First-principles data

DFT (PBEsol) run on tetragonal FeWBaP2 (No. 119) finished: net magnetic moment μ = 0.43 Bohr magnetons per atom
optB88-vdW run on (10-10) trigonal Al2Ir3Mn surface (No. 164), 11.0 Å film finished: net magnetic moment μ = 0.63 Bohr magnetons per atom
HSE06 hybrid DFT run on CeSbTe, (001) film, about 9 Å thick, with S for the outermost Te finished: net magnetic moment μ = 0.33 Bohr magnetons per atom
HSE12 run on (111) cubic ReRb2I6 surface (No. 225), 13.0 Å film (remark: not the ground state) finished: net magnetic moment μ = 0.33 Bohr magnetons per atom
r2SCAN meta-GGA run on (11-20) trigonal Ir2CaO6 surface (No. 162), 5.2 Å film finished: net magnetic moment μ = 0.24 Bohr magnetons per atom
HISS run on monoclinic VHf3S2Se6 (No. 8), sheet, 2 layers finished: net magnetic moment μ = 0.10 Bohr magnetons per atom
r²SCAN+rVV10 run on (100) tetragonal TiYGe surface (No. 139), 4.0 Å film finished: net magnetic moment μ = 0.59 Bohr magnetons per atom
r2SCAN meta-GGA run on (101) tetragonal PdGd2BaO5 surface (No. 127), 4.4 Å film finished: net magnetic moment μ = 1.56 Bohr magnetons per atom
PBEsol+SOC run on GdScSb (P4/nmm), (001) surface, 8.2 Å film finished: net magnetic moment μ = 2.17 Bohr magnetons per atom
MS-B86bl run on rhombohedral Sn2FeLiO6 (No. 146) finished: net magnetic moment μ = 0.50 Bohr magnetons per atom
HSE06 hybrid DFT run on (100) monoclinic Ni3Pt2Co2 surface (No. 12), 12.0 Å film (remark: doubtful: the cells may be in different spin or electronic states, so their differences needn't come from the stated change) finished: net magnetic moment μ = 1.12 Bohr magnetons per atom
r2SCAN meta-GGA run on CoAg7 (Fmmm) finished: net magnetic moment μ = 0.25 Bohr magnetons per atom
r2SCAN meta-GGA run on monoclinic NpLi2Na2O5 (No. 8) finished: net magnetic moment μ = 0.10 Bohr magnetons per atom
HSE03 run on (101) tetragonal Fe2ThGe2 surface (No. 139), 11.3 Å film finished: net magnetic moment μ = 1.03 Bohr magnetons per atom
r2SCAN meta-GGA run on Pt3Co, (111) film, about 11 Å thick finished: net magnetic moment μ = 0.77 Bohr magnetons per atom
r2SCAN meta-GGA run on Mn2Rh3Si (Cmmm), (010) surface, 18.9 Å film finished: net magnetic moment μ = 1.52 Bohr magnetons per atom